compound, space group, case, functional, result
CuAsS, No. 164, -1.6% isotropic strain within the (101̄0) plane, GGA-PBEsol, mean density of states in a window of roughly ±0.2 eV centred on EF 0.258 states/eV per atom; elastic strain energy 3.005 meV per atom; average of the two in-plane principal stresses (tension taken as positive) -1.841 GPa
Ni₅Ta, No. 189, with the lattice vectors of VNi₅, vdW-DF-cx, mean density of states in a window of roughly ±0.2 eV centred on EF 0.746 states/eV per atom
B₂Al₃P₃Sb₂, No. 160, -, LDA, mean density of states in a window of roughly ±0.2 eV centred on EF 0.124 states/eV per atom
Co2CuAl, Fm-3m, on the lattice of Rh2CuAl, HSEsol, mean density of states in a window of roughly ±0.2 eV centred on EF 0.328 states/eV per atom; electron spin polarization in an energy window around EF -27.82 %; highest spin moment of any atom 1.840 μB
Ag₃Pt, No. 221, +1% [001] uniaxial strain, GGA-PBEsol, mean density of states in a window of roughly ±0.2 eV centred on EF 0.343 states/eV per atom; mean Fermi velocity ⟨vF⟩ 8.389 10⁵ m/s; elastic strain energy 0.369 meV per atom; uniaxial normal stress (compression negative) 0.753 GPa
HfZrSn, P4/nmm, -, GGA-PBEsol, mean density of states in a window of roughly ±0.2 eV centred on EF 0.706 states/eV per atom
NiCoLa₂Se₆, No. 148, -, optB88-vdW+SOC, mean density of states in a window of roughly ±0.2 eV centred on EF 0.627 states/eV per atom
Sc4PAsBi2, P2/m, at 0.5 GPa, LDA, mean density of states in a window of roughly ±0.2 eV centred on EF 0.323 states/eV per atom
CuRhMg₄, No. 97, shear strain of +2.25% between the [110] and [001] directions, OFR2, mean density of states in a window of roughly ±0.2 eV centred on EF 0.244 states/eV per atom
RhWV₂, No. 123, with the lattice vectors of Ti₂WRh, r²SCAN, "mean density of states in a window of roughly ±0.2 eV centred on EF 1.194 states/eV per atom; mean Fermi velocity ⟨vF⟩ 2.186 10⁵ m/s; direction-averaged ωp 3.908 eV; in-plane Drude plasma frequency 4.080 eV; orientationally averaged ρλ figure of merit 9.132 10⁻¹⁶ Ω m²; bulk resistivity × MFP, basal plane 8.386 10⁻¹⁶ Ω m²"
Al₄CuNiIr₂, No. 65, -, HSE, mean density of states in a window of roughly ±0.2 eV centred on EF 0.218 states/eV per atom; isotropic shear modulus μ (Hill approximation) 88.50 GPa; Hill-averaged Young's modulus 229.5 GPa; Poisson's ratio (Voigt–Reuss–Hill average) 0.297; isotropic aggregate VP 5.568 km/s; aggregate shear-wave velocity VS 2.994 km/s
OsZrSi, No. 189, with the lattice vectors of ZrOsGe, BEEF-vdW, mean density of states in a window of roughly ±0.2 eV centred on EF 0.481 states/eV per atom